When C on Si's site near the interface of SiO2 on 4H-SiC(1-100) (0.3 Å into the amorphous SiO2 from interface 1, at a site bonded to 1 C + 3 O) is calculated with r²SCAN (remark: one site in one model; one charge is only metastable; involves a charge that breaks a bond of the interface's own; the same calculation in HSE06 missed its lab check), the transition level above valence band of 4H-SiC (0/-1) is 3.23 eV.
When the carbon interstitial (C_i) in the vicinity of the Al₂O₃–4H-SiC(0001) interface (depth 1.1 Å in a-Al₂O₃ from interface 1 with the Si face (0001) of 4H-SiC, bonding 1Al+2O (charge +2) and 3Al+1O (charge -2)) is calculated with HISS (remark: one site in one model; includes a wider rearrangement of the stack; the defect moves or rebonds away from this site; not converged with the cell's size; its depth differs with its charge; the same calculation in HSE06 missed its lab check), the transition level above valence band of 4H-SiC (0/-2) is 2.48 eV.